Simulation summary

low-density amorphous InGaZnO$_{4}$ (5.53 g/cm³), O atom (bonded to 1 In, 1 Ga and 2 Zn; 2.61 Å from the defect) at an O vacancy holding one H (charge -1; as H on metal; the missing O was bonded to 3 In and 1 Zn; nearest metals In at 1.7 Å, Zn at 2.0 Å, In at 2.5 Å, In at 2.7 Å and In at 2.8 Å)
functional: LAK on r2SCAN geometries
remark: such values missed their lab check; a learned potential made the glass; it may ionize in a larger cell; metals trap two of the electrons, and in HSE06 such forms are almost never as stable as charge +1
quadrupole coupling C_Q of ¹⁷O: -2.97 MHz